[PBEsol] Ti2Ni4CdGa (P4/mmm): bulk modulus B0 = 165 GPa
[LDA] Au4Ga3Bi3 (P3m1), -1% (0001) biaxial strain: mean density of states in a window of roughly ±0.2 eV centred on EF = 0.439 states/eV per atom